Simulation summary

ωB97M-V//r2SCAN+rVV10 gives a neutral Y atom on Ga's site in clean (11-20) face of GaN (surface supercell of 1.14 nm²) (remark: r2SCAN+rVV10 missed its lab check) a segregation energy from the fifth atomic layer to the top atomic layer (negative if favourable) of -1.77 eV, a segregation energy from the fifth atomic layer to the second atomic layer (negative if favourable) of -0.27 eV, a segregation energy from the fifth atomic layer to the third atomic layer (negative if favourable) of -0.15 eV and a segregation energy from the fifth atomic layer to the fourth atomic layer (negative if favourable) of 0.04 eV.
r2SCAN+rVV10 predicts that a neutral As atom on Si's site in hydrogen-covered (11-20) surface of 4H-SiC (simulation cell of area 1.07 nm²) (remark: this method missed its lab check) has a segregation energy from the fifth atomic layer to the top atomic layer (negative if favourable) of -0.93 eV, a segregation energy from the fifth atomic layer to the second atomic layer (negative if favourable) of 0.10 eV, a segregation energy from the fifth atomic layer to the third atomic layer (negative if favourable) of 0.03 eV, a segregation energy from the fifth atomic layer to the fourth atomic layer (negative if favourable) of 0.00 eV and a segregation energy from the fifth atomic layer to the top atomic layer, with that site's H gone to the gas as ½ H2 (negative if favourable) of -2.56 eV.
r2SCAN+rVV10 gives a neutral Sn atom on Ga's site in clean GaN(11-20) (1.14 nm² cell) (remark: this method missed its lab check; may include the trapping of the dopant's carrier) a segregation energy from the fifth atomic layer to the top atomic layer (negative if favourable) of -2.03 eV, a segregation energy from the fifth atomic layer to the second atomic layer (negative if favourable) of -0.58 eV, a segregation energy from the fifth atomic layer to the third atomic layer (negative if favourable) of -0.42 eV and a segregation energy from the fifth atomic layer to the fourth atomic layer (negative if favourable) of -0.10 eV.